Calculated properties

compound & system & functional & remark & F 1s binding energy (referenced to the vacuum level of the adsorbate-free surface, calibrated to one measured line) [eV] \\
\hline
amorphous Al2O3 with 7.2 OH per nm² & F atom (bonded to Mo; accepting an H bond from O; F-Mo 1.95 Å) of intact adsorbed MoF6, coverage 0.90 per nm² & PBEsol ΔSCF on r2SCAN+rVV10 geometries & its lab check passed, but had no case like this; one small patch, and a learned potential made the glass; the surface is metastable, as it has a lower form; includes a rearrangement of the slab; at best metastable, as a reacted form is lower; a bond of the surface opens & 689.49 \\
hydroxylated m-HfO$_{2}$($\bar{1}$11) with terminal and bridging OH coverages of 2.3 and 2.3 nm⁻² & F atom (in C2F3O2; bonded to C; one of 3 alike) of the adsorbed product of the step OH* + CF3COOH → O2CCF3* + H2O, at a coverage of 0.76/nm² & PBEsol ΔSCF on r2SCAN+rVV10 geometries & its lab check passed, but had no case like this; the product may have lower forms & 693.38 \\
silicon (100) surface in the 2×1 reconstruction with one hydrogen atom bonded to each dimer atom & F atom (bonded to Ta; F-Ta 1.84 Å) of intact adsorbed TaF5, at a coverage of 0.85/nm² & PBEsol ΔSCF on r2SCAN+rVV10 geometries & its lab check passed, but had no case like this & 691.35 \\